[DD-r2SCANH] BaAu₂GeS₂Se₂ (space group P2₁2₁2, no. 18): median energy of the optical transitions = 6.109 eV
[DFT-HSE06] Li₂ZnSiS₄ (space group C2, no. 5): median energy of the optical transitions = 7.913 eV
[evGW@r2SCAN] Ga₂Al₃InN₆ (space group P1, no. 1): median energy of the optical transitions = 9.666 eV
[DFT-PBEsol] TlLaIn2Cl6 (space group R3): median energy of the optical transitions = 6.052 eV
[DFT-r2SCAN] AlIn₅Ga₆O₁₈ (space group P1, no. 1): median energy of the optical transitions = 9.431 eV, energy of mixing from InGaO3 and AlGaO3 in the P61 structure = 10.04 meV/atom
[DFT-PBEsol] BaLaCuS₃ (space group Cmcm, no. 63): median energy of the optical transitions = 5.295 eV, hole mass (harmonic mean over directions) = 0.689 m_e
[r2SCANh] InAl₂Ga₂Sb₅ (space group Imm2, no. 44): median energy of the optical transitions = 4.039 eV
[HSE06+BSE] ullmannite-type IrBiSe: median energy of the optical transitions = 3.103 eV
[DFT-HSE06] HgZn4STe4 (space group F222): median energy of the optical transitions = 5.157 eV
[DFT-PBEsol] alpha-copper(I) gallium oxide: median energy of the optical transitions = 5.116 eV
[DFT-r2SCAN] CaH₄SeO₆ (space group C2/c, no. 15): median energy of the optical transitions = 11.21 eV
[SCAN] Ga₂Al₃P₅ (space group Cm, no. 8): median energy of the optical transitions = 5.082 eV